DFT results

Task: estimate the r2SCAN+rVV10//rev-vdW-DF2 result for the elementary step CH$_3$C(CH$_3$)C(CH$_3$)CH$_3$* + * → CH$_3$C(CH$_2$)C(CH$_3$)CH$_3$* + H* on Ru(0001) (remark: not checked against measurements).
Answer: reaction energy for separately adsorbed reactants and products -0.69 eV

Q: What does ωB97M-V//r2SCAN+rVV10 give for the reaction N-H* + Si2H6 → N-SiH3* + SiH4 on amorphous Si2N2O with 1.7 NH2, 3.4 OH and 3.4 NH per nm² (1.18 nm² cell) (remark: not checked against measurements; its edge-sharing tetrahedra may be unusually reactive; one patch of a glass that a learned potential made; the slab has a lower form)?
A: The reaction energy to the adsorbed products, relative to the separated reactants is -0.87 eV, the net reaction energy with reactants and products at infinite separation is -0.60 eV and the ΔE$_{des}$ (gaseous product) is 0.27 eV.

Q: What does rev-vdW-DF2 give for AlH(CH$_3$)$_2$Br* + TaBr$_4$* → Ta(CH$_3$)Br$_4$* + AlH(CH$_3$)Br* on Al$_3$Ta(110) (Al termination) (remark: this method puts whole depositions too far uphill)?
A: The reaction energy for separately adsorbed reactants and products is 0.57 eV.

Task: estimate the rev-vdW-DF2 result for the surface reaction CH$_2$CH_ads → CH$_2$_ads + CH_ads at the Ni/Si-terminated (111) surface of NiSi (remark: not checked against measurements).
Answer: reaction energy for separately adsorbed reactants and products 0.40 eV

Q: What does HSE06-D3(BJ)//r2SCAN+rVV10 give for the reaction PH3(g) → PH2* + H* (dissociative adsorption) at the two atoms of one dimer (bare Si and bare Si) on clean Si(001)-2×1, with one P atom in the nearest like top site that isn't bonded to the site (2.36 nm² cell) (remark: not checked against measurements)?
A: The E$_{rxn}$ (product vs. separated reactants) is -2.48 eV.

Q: What does optB88-vdW//rev-vdW-DF2 give for the elementary step CHCO* + * → CHC* + O* on Ir(211) (remark: not checked against measurements)?
A: The reaction energy for separately adsorbed reactants and products is -0.57 eV.

Q: What does optB88-vdW//rev-vdW-DF2 give for Mo–PF$_3$ bond cleavage in adsorbed Mo(PF$_3$), giving Mo* + PF$_3$*, on Mo(110) (remark: this method puts whole depositions too far uphill)?
A: The reaction energy for separately adsorbed reactants and products is 0.24 eV.

Task: estimate the optB88-vdW//rev-vdW-DF2 result for the reaction AlH(acac)* → Al(acac)* + H* on Ni(111) (acac: acetylacetonate) (remark: this method puts whole depositions too far uphill).
Answer: reaction energy for separately adsorbed reactants and products -0.16 eV

Q: What does optB88-vdW//r2SCAN+rVV10 give for the reaction O-[C5H13O2Si]* + HfCl4 → O-HfCl3* + [C5H13O2Si]Cl at a full inhibitor layer of trimethoxy(propyl)silane (bound by Si(nPr)(OMe)3 + H* → SiC5H13O2* + CH4O; 2.8 per nm²), less one molecule per cell, on OH-terminated amorphous SiO$_2$ (4.1 OH nm⁻²) (1.45 nm² cell) (remark: not checked against measurements; one patch of a glass that a learned potential made; the slab has a lower form)?
A: The reaction energy to the adsorbed products, relative to the separated reactants is -0.48 eV.

Q: What does ωB97M-V//r2SCAN+rVV10 with a CCSD(T) cluster correction give for the reaction SiH3* → SiH* + H2(g) (elimination from an adsorbed fragment; the group's H leaves with one of its own H atoms) at the two atoms of one dimer (Si-SiH3 and Si-H) on hydrogen-passivated (2×1) reconstruction of the silicon (001) surface, outside the reaction site (2.36 nm² cell) (remark: not checked against measurements)?
A: The reaction energy including product desorption is 2.18 eV, the surface reaction energy excluding product desorption is 2.12 eV and the desorption energy of the volatile product is 0.06 eV.

Task: estimate the rev-vdW-DF2//r2SCAN+rVV10 result for the reaction SiH2(g) → SiH2* (addition to dangling bonds; the Si atom bridges the two sites) at the two atoms of one dimer (bare Ge and bare Ge) on clean Si(001)-2×1 (2.36 nm² cell) (remark: not checked against measurements; a structure isn't fully relaxed).
Answer: E$_{rxn}$ (product vs. separated reactants) -2.79 eV

Task: estimate the r2SCAN+rVV10//rev-vdW-DF2 result for the elementary step SiCl$_2$* + * → SiCl* + Cl* on Cu(111) (remark: not checked against measurements).
Answer: reaction energy for separately adsorbed reactants and products -0.28 eV

Task: estimate the HSE06-D3(BJ)//r2SCAN+rVV10 result for the reaction MoOF4 → MoOF3* + F* at a full inhibitor layer of aniline (bound by aniline + OH* → C6H6N* + H2O; 4.5 per nm²) on OH-terminated amorphous Al$_2$O$_3$ (7.2 OH nm⁻²) (1.11 nm² cell) (remark: not checked against measurements; in the adsorbed product the ligand only bridges to the surface; one patch of a glass that a learned potential made; the slab has a lower form).
Answer: reaction energy to the adsorbed products, relative to the separated reactants 0.01 eV

Task: estimate the r2SCAN+rVV10//rev-vdW-DF2 result for the reaction Ir(CH3C(O)CHC(CH2)O)(acac)* → Ir(acac)* + CH3C(O)CHC(CH2)O* on Si-terminated IrSi(011) (axes b < a < c) (acac: acetylacetonate) (remark: this method puts whole depositions too far uphill).
Answer: reaction energy for separately adsorbed reactants and products -0.78 eV

Q: What does RPBE//rev-vdW-DF2 give for the surface reaction Ir(C$_2$H$_4$)$_2$_ads → Ir(C$_2$H$_4$)_ads + C$_2$H$_4$_ads at the Al/Ir-terminated (110) surface of IrAl (remark: this method puts whole depositions too far uphill)?
A: The reaction energy for separately adsorbed reactants and products is -0.27 eV.

Q: What does r2SCAN+rVV10//rev-vdW-DF2 give for the step ScCl$_3$(ad) + Al(ad) → ScCl$_2$(ad) + AlCl(ad) on the Al/Sc termination of Al$_3$Sc(111) (remark: this method puts whole depositions too far uphill)?
A: The reaction energy for separately adsorbed reactants and products is 0.68 eV.

Task: estimate the r2SCAN+rVV10//rev-vdW-DF2 result for WCl$_5$_ads + BH$_2$_ads → WCl$_4$_ads + BH$_2$Cl_ads over W(110) (remark: this method puts whole depositions too far uphill).
Answer: reaction energy for separately adsorbed reactants and products 0.03 eV

Task: estimate the RPBE//rev-vdW-DF2 result for the reaction C2H5* → C2H4* + H* on Si-terminated C54-TiSi2(111) (remark: not checked against measurements).
Answer: reaction energy for separately adsorbed reactants and products 0.64 eV

Task: estimate the r2SCAN+rVV10//rev-vdW-DF2 result for the splitting of adsorbed H$_2$ into 2 adsorbed hydrogen atoms on the rhodium (111) surface bearing 2.5 acetylacetonate groups per square nanometer (1.57 nm² cell, acac: acetylacetonate) (remark: not checked against measurements; the slab's lower magnetic state isn't used).
Answer: reaction energy for separately adsorbed reactants and products -0.21 eV

Q: What does RPBE//rev-vdW-DF2 give for the reaction H2O* + F* → HF* + OH* on Al-terminated θ-CuAl2(001) (remark: not checked against measurements)?
A: The reaction energy for separately adsorbed reactants and products is 0.74 eV.

Task: estimate the RPBE//rev-vdW-DF2 result for the reaction CHNH2* → CHNH* + H* on Co/Si-terminated CoSi(100) (remark: not checked against measurements).
Answer: reaction energy for separately adsorbed reactants and products 0.21 eV

Task: estimate the rev-vdW-DF2 result for the reaction Al(EtCp)Cl* → Al(EtCp)* + Cl* on Al/Co-terminated CoAl(110) (remark: this method puts whole depositions too far uphill).
Answer: reaction energy for separately adsorbed reactants and products 0.24 eV

Task: estimate the RPBE//r2SCAN+rVV10 result for the reaction C2H3O2* + H2O → AcOH + OH* at a full inhibitor layer of acetic acid (bound by AcOH → C2H3O2* + ½ H2; 5.6 per nm²) on bare TiN(100) slab (1.78 nm² cell) (remark: r2SCAN+rVV10 missed its lab check on layers' densities and losses).
Answer: reaction energy to the adsorbed products, relative to the separated reactants 1.19 eV, net reaction energy with reactants and products at infinite separation 0.81 eV and ΔE$_{des}$ (gaseous product) -0.37 eV

Task: estimate the rev-vdW-DF2 result for SiH$_2$Cl* → SiH$_2$* + Cl* on the Si-terminated tetragonal MoSi$_2$(112) surface (remark: not checked against measurements).
Answer: reaction energy for separately adsorbed reactants and products -0.46 eV